interstitial H near the interface of Al2O3 on As-terminated GaAs(001), 8.8 Å into the GaAs from interface 1, the upper As-terminated (001) face of GaAs against Al2O3, bonded to 1 As + 1 Ga at charge +1, bonded to 1 Ga at charge -1 by HISS (remark: one site in one model; the same calculation in HSE06 missed its lab check) → energy of the +1/-1 transition level relative to the valence-band edge of GaAs 1.02 eV
V_Ga near the interface of HfO₂ with the (110) face of GaAs, distance 7.1 Å into GaAs from interface 2, (110) lower face of GaAs meeting HfO₂, site coordinated by 4 As by r2SCAN (remark: one site in one model; a metastable level in HSE06; the same calculation in HSE06 missed its lab check) → energy of the -1/-2 transition level relative to the valence-band edge of GaAs 0.16 eV